r2SCAN+rVV10 run on TiSi2-type RuAl2(010) surface, 10.0 Å thick film finished: work function Φ = 4.91 eV
SCAN run on Ru3Ge7 in Im-3m, #229, neutral ruthenium vacancy (V_Ru), 40-site supercell, μ_Ge at the Ge-rich limit (remark: doubtful: it includes the strain energy of another functional's geometry) finished: formation enthalpy = 1.13 eV